Computed values

amorphous InGaZnO$_4$ generated with a cooling rate of 3 K/ps, Zn atom (with a share of the trapped electrons; neighbours O at 1.96, 2.21 and 2.31 Å; nearest metal Zn at 2.53 Å; 1.57 Å from the defect) at an O vacancy with one H 3.4 Å away (charge -1; as H on metal; the missing O was bonded to 2 Ga and 2 Zn; the metals nearest to the vacant site are Zn at 1.3 Å, Zn at 1.6 Å, Ga at 2.3 Å, In at 2.8 Å and Ga at 3.2 Å)
functional: r2SCAN ΔSCF
remark: not checked against measurements; a learned potential made the glass; it may ionize in a larger cell; metals trap two of the electrons, and in HSE06 such forms are almost never as stable as charge +1; without the cell's charged background, about 0.2 eV higher per unit of positive charge
Zn 2p XPS binding energy shift vs. the mean over Zn atoms in the defect-free film: -0.22 eV